monoclinic C6H3Cl3 (space group C2/c) by r²SCAN+D3(BJ) -> harmonic average of the effective mass of holes over crystal directions 1.955 m₀